DFT results

compound & case & theory & remark & stable charge with the Fermi level at the VBM of 3C-SiC [e] & stable charge with the Fermi level at the CBM of 3C-SiC [e] \\
\hline
C_2O≡Si• center near the SiO$_{2}$/3C-SiC(001) interface & 0.8 Å into the 3C-SiC from interface 1 & HISS & one site in one model; shallow levels aren't counted & 1 & 0.00 \\